According to PBEsol, randomly placed Si vacancies in VSi2 (space group P6222) (3.2 per 100 lattice sites, or 5% of the Si sites) has a minimum V–V nearest-neighbor distance of 2.97 Å, a minimum V–Si nearest-neighbor distance of 2.42 Å and a minimum Si–Si nearest-neighbor distance of 2.39 Å.